Computed values

compound & symmetry & case & functional & remark & vacuum work function [eV] \\
\hline
Sc$_2$Al$_3$Ge$_2$ & - & (100)-oriented film, slab thickness of about 10 Å, surface indexed in the ordered cell & HSE06 & - & 4.0 \\
HfPd$_2$Cu & No. 59 & (100) facet, 6.8 Å thick layer & PBEsol & - & 4.4 \\
Mg$_3$PdCu & No. 63 & (100) facet, 4.5 Å thick layer & HSE06 & doubtful & 3.5 \\
ZrTiPd$_2$ & - & (110)-oriented film, slab thickness of about 13 Å, surface indexed in the ordered cell & v2-sregTM & - & 4.0 \\
CoPtNi$_2$Al$_4$ & No. 99 & (110) facet, 10.2 Å thick layer & HSE06 & doubtful & 4.9 \\
D019 WIr3 & P63/mmc & (10-10) surface, 14.3 Å film & LDA & - & 5.1 \\
Au$_5$Ag$_6$Ga & - & (001)-oriented film, thickness ≈ 12 Å, indexed as {110} in the underlying tetragonal cell, Cd substituted for the outermost Ag & r2SCAN & doubtful & 4.3 \\
SnGe$_2$Te$_6$ & No. 15 & (010) facet, 12.3 Å thick layer & PBEsol & - & 4.3 \\
Co$_3$PtNi$_2$ & No. 141 & (001) facet, 10.5 Å thick layer & r2SCAN & - & 4.6 \\
YTiIr2Al & I-4m2 & (100) surface, 4.0 Å film & PBEsol & - & 3.9 \\
Mg$_2$Ag$_2$In & - & (100)-oriented film, thickness: approx. 8 Å, indexing: ordered cell, substitution: Cu for outermost Ag & SCAN+rVV10 & - & 3.9 \\
PtIn$_5$ & No. 140 & (110) facet, 10.5 Å thick layer & HISS & - & 4.1 \\
MoCr$_2$ & No. 194 & (10-10) facet, 4.1 Å thick layer & PBEsol & - & 4.5 \\
Pt8Ni & I4/mmm & (001) surface, 7.7 Å film & r2SCAN & - & 5.6 \\
ScPd$_7$Ga$_2$ & No. 139 & (100) facet, 4.0 Å thick layer & HISS & - & 4.5 \\
Au5Al & - & (10-10) film, about 13 Å thick ({11-20} on the underlying hexagonal axes), with Hg for the outermost Au & PBEsol & - & 4.6 \\
YRhAu2 & I4/mmm & (100) surface, 6.0 Å film & LDA & - & 4.5 \\
CoNiCu$_3$ & - & (11-20)-oriented film, ca. 7 Å thick & BLYP & - & 3.8 \\
BaAgSi & Immm & (100) surface, 6.7 Å film & HISS & - & 3.3 \\
ZrTiMoPd & F-43m & (110) surface, 9.1 Å film & HSE06 & - & 4.3 \\
Hf$_4$In$_2$BN & No. 164 & (10-10) facet, 5.8 Å thick layer & PBEsol & - & 4.2 \\
CaMnSb$_2$ & No. 129 & (101) facet, 7.9 Å thick layer & r2SCAN & not the ground state; doubtful & 3.9 \\
Y$_3$InS & No. 63 & (100) facet, 5.8 Å thick layer & PBEsol & - & 3.0 \\
MoRu$_4$Al$_3$ & No. 139 & (100) facet, 8.5 Å thick layer & HISS & - & 4.8 \\